| Formula | Symmetry | System | Functional | Remark | Result | measured |
|---|---|---|---|---|---|---|
| chalcopyrite magnesium germanium arsenide | - | at 1 GPa | DFT (PBEsol) | - | average volume per atom 24.2 Å^3/atom | - |
| NbRu₂ | P6₃/mmc | - | SevenNet-l3i5 (machine-learned potential) | without LO-TO splitting | ω_max(Γ) 261 cm⁻¹ | - |
| arsenic(III) oxide | P4̄2₁c | - | r2SCAN meta-GGA | - | calculated VBM–CBM gap 3.45 eV | As2O3 (phase not stated): band gap 4.0 eV |
| Ta3NbO6 | P-1 | - | r2SCAN meta-GGA | - | lattice constant a 6.715 angstrom; cell length b 6.726 angstrom; unit-cell parameter c 6.737 angstrom; theoretical density 8.878 g cm⁻³; avg. NN distance rNN 2.022 angstrom; minimum first-shell distance around Nb 2.103 angstrom | - |